{"formula": "rock-salt YAs", "sg": "No. 225", "xc": "SevenNet-l3i5 (machine-learned potential)", "remark": "without LO-TO splitting", "highest-frequency Γ mode without LO–TO splitting [cm-1]": 157}
{"formula": "InGa2Al3N6", "sg": "No. 156", "xc": "DFT (r2SCAN)", "remark": "without LO-TO splitting", "highest-frequency Γ mode without LO–TO splitting [cm-1]": 838}
{"formula": "PdFe", "sg": "No. 221", "case": "in the unit cell of CoFe", "xc": "DFT-PBEsol", "remark": "without LO-TO splitting", "highest-frequency Γ mode without LO–TO splitting [cm-1]": 281}
{"formula": "Sc4In3N7", "sg": "No. 12", "case": "uniaxial strain ∥ [010]: +1%", "xc": "DFT-PBE", "remark": "without LO-TO splitting", "highest-frequency Γ mode without LO–TO splitting [cm-1]": 562}
{"formula": "Mn3RhN", "sg": "No. 221", "case": "at 6 GPa", "xc": "PET-OMat-S (machine-learned potential)", "remark": "without LO-TO splitting", "highest-frequency Γ mode without LO–TO splitting [cm-1]": 569}
{"formula": "PbSn3O8", "sg": "Cmmm", "xc": "DFT-PBEsol", "remark": "without LO-TO splitting", "highest-frequency Γ mode without LO–TO splitting [cm-1]": 707}
{"formula": "Ga3InN4", "sg": "No. 12", "xc": "DFT-PBE", "remark": "without LO-TO splitting", "highest-frequency Γ mode without LO–TO splitting [cm-1]": 601}
{"formula": "TlLiI2", "sg": "P4/mmm", "xc": "DFT-PBEsol", "remark": "without LO-TO splitting", "highest-frequency Γ mode without LO–TO splitting [cm-1]": 143}
{"formula": "Ba3ZrSn2O9", "sg": "No. 123", "case": "+2.4% (001) biaxial strain", "xc": "DFT-PBE", "remark": "without LO-TO splitting", "highest-frequency Γ mode without LO–TO splitting [cm-1]": 713}
{"formula": "Zn2SeTe", "sg": "No. 31", "xc": "PBEsol+D3", "remark": "without LO-TO splitting", "highest-frequency Γ mode without LO–TO splitting [cm-1]": 237}
{"formula": "TaTiSi2", "sg": "No. 65", "case": "+1.6% (010) biaxial strain", "xc": "DFT-PBE", "remark": "without LO-TO splitting", "highest-frequency Γ mode without LO–TO splitting [cm-1]": 342}
{"formula": "LiCdF3", "sg": "No. 221", "xc": "BLYP", "remark": "without LO-TO splitting", "highest-frequency Γ mode without LO–TO splitting [cm-1]": 432}